formula	system	functional	remark	result
AlN in the flat-layer P6_3/mmc-type hexagonal structure (planarity imposed), 8.33% of cation sites occupied by Sc	-3% biaxial strain relative to the wurtzite phase's (0001) plane, one Al44Sc4N48 SQS cell	GGA-PBEsol	not checked against measurements	unit-cell dimension a 3.056 angstrom; c-axis lattice parameter 4.584 angstrom
180° ferroelectric domain wall lying in the (10-10) plane of wurtzite Ga0.833In0.167N	IDB* zigzag inversion boundary, a single random decoration of 216 lattice sites	r2SCAN+rVV10	-	a-axis lattice parameter (single domain) 3.236 angstrom; lattice parameter c of a single domain 5.263 angstrom